First-principles data

amorphous SiO2 with a surface OH density of 4.1 nm⁻², surface O atom (bonded to Si, and to Si of the adsorbate; 0.4 Å below the adsorbate-free surface's top heavy atom) beside the adsorbed product of the step O-H* + SiMe3(OMe) → O-SiMe2(OMe)* + CH4, surface coverage 0.69 nm⁻²
functional: r2SCAN+rVV10
remark: one small patch, and a learned potential made the glass; the surface is metastable, as it has a lower form; the product may have lower forms
bond length O-Si: 1.60 Å
bond length O-Si (to the adsorbate): 1.64 Å